First-principles data

D03 FeCo3
functional: r2SCAN
density: 8.64 g/cm³
energy above competing phases: 29 meV/atom
cohesive energy: 4.79 eV/atom
states at Fermi level: 0.89 per eV per atom

Bi2Te3-type In2Te3 (R-3m), no spin
functional: r2SCAN+rVV10
density: 6.57 g/cm³
cohesive energy: 2.93 eV/atom
states at Fermi level: 0.218 per eV per atom
experimental value: In2Te3 (F-43m): cohesive energy 2.72 eV per atom (heats of formation); In2Te3 (β, F-43m): density 5.73 g/cm³ (300 K)